Computed values

HfZrTiS₃Se₃ (Cm) by rev-vdW-DF2 => enthalpy of mixing ΔH_mix from the Cm end members HfZr₂S₃Se₃ and HfTi₂S₃Se₃ 7.777 meV/atom